Q: What does transition-state theory on CCSD(T)//PBE0-D3(BJ) give for the gas-phase reaction CoCp(cod) + NH3 → Co(NH2)(cod) + CpH (cod: 1,5-cyclooctadiene) (remark: not checked against measurements; the saddle lies below the separated products; a ground state's spin is unsure; the products need a change of spin; the barrier from the reactants' complex may be much higher)?
A: The lg(k′/s⁻¹) at 200 °C and 100 Pa coreactant partial pressure, pseudo-first-order is -22.5, the lg(k′/s⁻¹) at 300 °C and 100 Pa coreactant partial pressure, pseudo-first-order is -18.1 and the lg(k′/s⁻¹) at 400 °C and 100 Pa coreactant partial pressure, pseudo-first-order is -15.0.

Q: What does transition-state theory on ωB97M-V//PBE0-D3(BJ) give for the gas-phase reaction WOF4 + H2 → W(O)HF3 + HF (remark: not checked against measurements)?
A: The lg(k′/s⁻¹) at 200 °C and 100 Pa coreactant partial pressure, pseudo-first-order is -13.9, the lg(k′/s⁻¹) at 300 °C and 100 Pa coreactant partial pressure, pseudo-first-order is -10.7 and the lg(k′/s⁻¹) at 400 °C and 100 Pa coreactant partial pressure, pseudo-first-order is -8.5.

Q: What does transition-state theory on CCSD(T)//PBE0-D3(BJ) give for the gas-phase reaction ReO3Me + H2O → ReO3(OH) + CH4 (remark: not checked against measurements; the barrier from the reactants' complex may be much higher)?
A: The lg(k′/s⁻¹) at 200 °C and 100 Pa coreactant partial pressure, pseudo-first-order is -14.4, the lg(k′/s⁻¹) at 300 °C and 100 Pa coreactant partial pressure, pseudo-first-order is -11.4 and the lg(k′/s⁻¹) at 400 °C and 100 Pa coreactant partial pressure, pseudo-first-order is -9.3.

Task: estimate the transition-state theory on ωB97M-V//PBE0-D3(BJ) result for the gas-phase reaction MoOBr4 + H2 → Mo(O)HBr3 + HBr (remark: not checked against measurements).
Answer: lg(k′/s⁻¹) at 200 °C and 100 Pa coreactant partial pressure, pseudo-first-order -8.8, lg(k′/s⁻¹) at 300 °C and 100 Pa coreactant partial pressure, pseudo-first-order -6.6 and lg(k′/s⁻¹) at 400 °C and 100 Pa coreactant partial pressure, pseudo-first-order -5.0

Q: What does transition-state theory on r²SCAN-D4//PBE0-D3(BJ) give for the gas-phase reaction W(NEtMe)6 + NH3 → W(NH2)(NEtMe)5 + HNEtMe (remark: not checked against measurements; the barrier from the reactants' complex may be much higher)?
A: The lg(k′/s⁻¹) at 200 °C and 100 Pa coreactant partial pressure, pseudo-first-order is -27.0, the lg(k′/s⁻¹) at 300 °C and 100 Pa coreactant partial pressure, pseudo-first-order is -22.1 and the lg(k′/s⁻¹) at 400 °C and 100 Pa coreactant partial pressure, pseudo-first-order is -18.6.

Task: estimate the transition-state theory on ωB97M(2)//PBE0-D3(BJ) result for the gas-phase reaction Ru(EtCp)(dmpd) + HF → Ru(dmpd)F + EtCpH (dmpd: 2,4-dimethylpentadienyl) (remark: not checked against measurements; the saddle lies below the separated products; the barrier from the reactants' complex may be much higher).
Answer: lg(k′/s⁻¹) at 200 °C and 100 Pa coreactant partial pressure, pseudo-first-order -16.6, lg(k′/s⁻¹) at 300 °C and 100 Pa coreactant partial pressure, pseudo-first-order -12.0 and lg(k′/s⁻¹) at 400 °C and 100 Pa coreactant partial pressure, pseudo-first-order -9.0

Q: What does transition-state theory on ωB97M-V//PBE0-D3(BJ) give for the gas-phase reaction IrF3 + H2 → IrHF2 + HF (remark: not checked against measurements; oxidative addition wasn't searched)?
A: The lg(k′/s⁻¹) at 200 °C and 100 Pa coreactant partial pressure, pseudo-first-order is 2.4, the lg(k′/s⁻¹) at 300 °C and 100 Pa coreactant partial pressure, pseudo-first-order is 2.6 and the lg(k′/s⁻¹) at 400 °C and 100 Pa coreactant partial pressure, pseudo-first-order is 2.8.

Q: What does transition-state theory on r²SCAN-D4//PBE0-D3(BJ) give for the gas-phase reaction ZrCl4 + H2S → ZrCl3(SH) + HCl (remark: not checked against measurements; the saddle lies below the separated products; the barrier from the reactants' complex may be much higher)?
A: The lg(k′/s⁻¹) at 200 °C and 100 Pa coreactant partial pressure, pseudo-first-order is -2.4, the lg(k′/s⁻¹) at 300 °C and 100 Pa coreactant partial pressure, pseudo-first-order is -1.4 and the lg(k′/s⁻¹) at 400 °C and 100 Pa coreactant partial pressure, pseudo-first-order is -0.7.

Task: estimate the transition-state theory on ωB97M(2)//PBE0-D3(BJ) result for the gas-phase reaction SbEt3 + H2O → SbEt2(OH) + C2H6 (remark: not checked against measurements; the barrier from the reactants' complex may be much higher).
Answer: lg(k′/s⁻¹) at 200 °C and 100 Pa coreactant partial pressure, pseudo-first-order -18.5, lg(k′/s⁻¹) at 300 °C and 100 Pa coreactant partial pressure, pseudo-first-order -14.8 and lg(k′/s⁻¹) at 400 °C and 100 Pa coreactant partial pressure, pseudo-first-order -12.1

Q: What does transition-state theory on ωB97M(2)//PBE0-D3(BJ) give for the gas-phase reaction Ir(iPr-amd)(CO)2 + NH3 → Ir(NH2)(CO)2 + HiPr-amd (iPr-amd: N,N'-diisopropylacetamidinato) (remark: not checked against measurements; the saddle lies below the separated products; the barrier from the reactants' complex may be much higher)?
A: The lg(k′/s⁻¹) at 200 °C and 100 Pa coreactant partial pressure, pseudo-first-order is -7.5, the lg(k′/s⁻¹) at 300 °C and 100 Pa coreactant partial pressure, pseudo-first-order is -4.6 and the lg(k′/s⁻¹) at 400 °C and 100 Pa coreactant partial pressure, pseudo-first-order is -2.6.

Q: What does transition-state theory on ωB97M-V//PBE0-D3(BJ) give for the gas-phase reaction Cr(acac)3 + H2O → Cr(OH)(acac)2 + Hacac (acac: acetylacetonato) (remark: not checked against measurements; the saddle lies below the separated products; the barrier from the reactants' complex may be much higher)?
A: The lg(k′/s⁻¹) at 200 °C and 100 Pa coreactant partial pressure, pseudo-first-order is -7.4, the lg(k′/s⁻¹) at 300 °C and 100 Pa coreactant partial pressure, pseudo-first-order is -5.5 and the lg(k′/s⁻¹) at 400 °C and 100 Pa coreactant partial pressure, pseudo-first-order is -4.2.

Task: estimate the transition-state theory on ωB97M(2)//PBE0-D3(BJ) result for the gas-phase reaction BF3 + NH3 → BF2(NH2) + HF (remark: not checked against measurements; the barrier from the reactants' complex may be much higher).
Answer: lg(k′/s⁻¹) at 200 °C and 100 Pa coreactant partial pressure, pseudo-first-order -4.6, lg(k′/s⁻¹) at 300 °C and 100 Pa coreactant partial pressure, pseudo-first-order -3.3 and lg(k′/s⁻¹) at 400 °C and 100 Pa coreactant partial pressure, pseudo-first-order -2.3

Q: What does transition-state theory on PBE0-D3(BJ) give for the gas-phase reaction Al(Me-amd)3 + H2O → Al(OH)(Me-amd)2 + HMe-amd (Me-amd: N,N'-dimethylacetamidinato) (remark: not checked against measurements; the saddle lies below the separated products; the reactants first form a complex; the barrier from the reactants' complex may be much higher)?
A: The lg(k′/s⁻¹) at 200 °C and 100 Pa coreactant partial pressure, pseudo-first-order is 3.2, the lg(k′/s⁻¹) at 300 °C and 100 Pa coreactant partial pressure, pseudo-first-order is 2.7 and the lg(k′/s⁻¹) at 400 °C and 100 Pa coreactant partial pressure, pseudo-first-order is 2.5.

Q: What does transition-state theory on CCSD(T)//PBE0-D3(BJ) give for the gas-phase reaction ScEt3 + NH3 → ScEt2(NH2) + C2H6 (remark: not checked against measurements; the reactants first form a complex; the barrier from the reactants' complex may be much higher; at the collision or kT/h limit)?
A: The lg(k′/s⁻¹) at 200 °C and 100 Pa coreactant partial pressure, pseudo-first-order is 7.0.

Task: estimate the transition-state theory on CCSD(T)//PBE0-D3(BJ) result for the gas-phase reaction WBr4 + SiH4 → WHBr3 + SiH3Br (remark: not checked against measurements; oxidative addition wasn't searched).
Answer: lg(k′/s⁻¹) at 200 °C and 100 Pa coreactant partial pressure, pseudo-first-order -5.8, lg(k′/s⁻¹) at 300 °C and 100 Pa coreactant partial pressure, pseudo-first-order -4.2 and lg(k′/s⁻¹) at 400 °C and 100 Pa coreactant partial pressure, pseudo-first-order -3.0

Task: estimate the transition-state theory on PBE0-D3(BJ) result for the gas-phase reaction GeI4 + H2S → GeI3(SH) + HI (remark: not checked against measurements; the barrier from the reactants' complex may be much higher).
Answer: lg(k′/s⁻¹) at 200 °C and 100 Pa coreactant partial pressure, pseudo-first-order -9.4, lg(k′/s⁻¹) at 300 °C and 100 Pa coreactant partial pressure, pseudo-first-order -7.2 and lg(k′/s⁻¹) at 400 °C and 100 Pa coreactant partial pressure, pseudo-first-order -5.6